DFT results

* RhCl(PF3)2 adsorbed on Rh(100): RPBE//rev-vdW-DF2 (remark: the same calculation in rev-vdW-DF2 missed its lab check; a bond is so stretched that an adsorbate may be little more than its pieces; some starts fell apart, so it may be short-lived) adsorption energy (negative if bound) -2.10 eV, formation energy (against Rh(s), HCl(g), HF(g), PH3(g) and H2(g)) -4.22 eV
* Ir [Fm-3m], cleavage through a sheet of V on Ir sites in the (111) plane, 3.91 V per nm² or 1 per 4 primitive cells of the plane, neutral cell, cut between atomic planes 2.22 Å apart: r2SCAN traction (at a rigid opening of 0.25 Å) 38.2 GPa, traction (at a rigid opening of 0.45 Å) 44.0 GPa, traction (at a rigid opening of 0.65 Å) 41.1 GPa, traction (at a rigid opening of 0.9 Å) 32.9 GPa, traction (at a rigid opening of 1.4 Å) 17.1 GPa, traction (at a rigid opening of 2.2 Å) 4.89 GPa